First-principles data

Compound, Space group, System, Theory, Result, experiment
ordered ZnS0.5Se0.5, #156, at 1 GPa, GGA-PBEsol, volume 20 Å³ per atom, -
ordered Ge0.5Si0.5O2, #113, -, HSEsol, calculated smallest direct gap 4.547 eV, -
rhombohedral NbNaO3, #161, -, GGA-PBE, bulk modulus 101 GPa, NbNaO3 (Pbcm): bulk modulus = 157.5 GPa (298 K)
VAgOSe, #25, -, DFT-LDA, net magnetic moment 0.4 μB per atom, -